Computed values

CuNiIrS4 in Imma by DFT (r2SCAN) → lattice constant a 6.811 Å, lattice constant b 6.952 Å, lattice constant c 9.654 Å
Ga4Al3As6Sb in R3m, Ge at the Ga position (Ge_{Ga}) (site 1 of 4), sublattice concentration 1/12 by hybrid DFT (HSE06) (remark: doubtful) → net spin moment of the cell 0.500 μB, largest spin moment on one atom 0.054 μB
orthorhombic perovskite SrHfO3 in Pnma, Mg at the Hf position (Mg_{Hf}), sublattice concentration 1/8 by MS0 → net spin moment of the cell 2 μB, largest spin moment on one atom 0.404 μB
CaCuZnAl(11-20) in R3m, 6.4 Å thick layer by hybrid DFT (HSE06) → density of states within about 0.2 eV of the Fermi level 0.450 states/eV per atom
Ag2NiCr2Se6 in C2/m, neutral vacancy on the Se sublattice (V_{Se}) (site 2 of 2), periodic cell with 33 atoms by DFT (PBEsol) → density of states within about 0.4 eV of the Fermi level 0.442 states/eV per atom, spin polarisation near the Fermi level -3.82 %, net spin moment of the cell 0.473 μB, largest spin moment on one atom 2.714 μB
La2Si2O7 in C2/m by DFT (PBEsol) (remark: doubtful) → hole mass (harmonic mean over directions) 1.267 m_e
Mg2Sc2Pd in I4/mmm, neutral Mg-on-Pd antisite (Mg_{Pd}), 25-atom supercell, elemental reference states by DFT (r2SCAN) → formation energy 1.8 eV
Pd2P in P31m, Cu at the Pd position (Cu_{Pd}) (11-fold site), sublattice concentration 1/18 by DFT (PBEsol) → substitution energy 0.8 eV
In6TeSe3S4 in P1 by DFT (PBEsol) → density of states within about 0.4 eV of the Fermi level 0.199 states/eV per atom, energy of mixing from In3Se2S2 and In3Te2S2 in the C2/m structure 2.478 meV/atom
NaRuBi2O6 in R3, neutral vacancy on the Bi sublattice (V_{Bi}) (site 1 of 2), periodic cell with 30 atoms by MS0 → density of states within about 0.4 eV of the Fermi level 0.480 states/eV per atom
Ba2RhBiN in P4/mmm, B at the N position (B_{N}), sublattice concentration 1/6 by DFT (PBEsol) (remark: doubtful: the cell isn't fully relaxed) → density of states within about 0.4 eV of the Fermi level 0.551 states/eV per atom
Sn4BiTe5(110) in I4/m, 21.1 Å thick layer by DFT (r2SCAN) (remark: doubtful) → density of states within about 0.2 eV of the Fermi level 0.429 states/eV per atom
Au4In10Bi in P-1, neutral Bi-on-Au antisite (Bi_{Au}) (site 2 of 2), 30-atom supercell, elemental reference states by r2SCAN+SOC (remark: doubtful: it includes the strain energy of another functional's geometry) → formation energy 1.7 eV
Sc6O5 in C2/m, N at the O position (N_{O}) (site 3 of 3), sublattice concentration 1/15 by r2SCAN+D3(BJ)-ATM → density of states within about 0.4 eV of the Fermi level 0.464 states/eV per atom
CaLaCuTe3(001) in P21/m, 9.6 Å thick layer by r2SCAN+rVV10 → surface energy 0.4 J/m2
TaV3B4 in Cm by DFT (PBEsol) → formation energy -0.9 eV/atom